Simulation summary

[DFT-r2SCAN] HfGa2 (Imma): spectral position of the reflectivity minimum = 530 nm, reflectivity at the bottom of the spectral dip = 52 %
[DFT-r2SCAN] Au2AgTlF8 (I-4, No. 82): d_NN(Au–F) = 1.93 Å, d_NN(Ag–F) = 2.42 Å, d_NN(Tl–F) = 2.84 Å
[r2SCAN+rVV10] ordered La2SbTe0.5S0.5 (Imma, No. 74): volume = 32 Å3/atom
[DFT-r2SCAN] TiAu9 (C2/m): number of electrons in occupied 3d states per Ti atom = 2.9, barycentre of the filled part of the Ti 3d band referenced to the Fermi energy = -2.26 eV, number of electrons in occupied 5d states per Au atom = 9.7, barycentre of the filled part of the Au 5d band referenced to the Fermi energy = -4.53 eV
[DFT-r2SCAN] AuPtPd2Mg4 (R-3m, No. 166): DOS(E_F) (with SOC) = 0.32 per eV per atom
[DFT-r2SCAN] MgSc2H2 (I4/mmm, No. 139): Sc 3d PDOS at E_F (states/eV/Sc atom) = 0.65, H 1s PDOS at E_F (states/eV/H atom) = 0.009
[r2SCAN+rVV10] C10H12Cl2CuO6 (C2/c, No. 15): bulk modulus divided by modulus of rigidity = 2.38, longitudinal sound velocity = 4.43 km s⁻¹, shear wave velocity = 2.30 km s⁻¹, average elastic wave velocity v_m = 2.57 km s⁻¹, characteristic Debye temperature Θ = 357 K, κ_min = 1.1 W/m-K
[DFT-r2SCAN] AuAg2Mg4 (R-3m, No. 166): real dielectric function ε_1(633 nm) = -17, imaginary part of the dielectric function at 633 nm = 16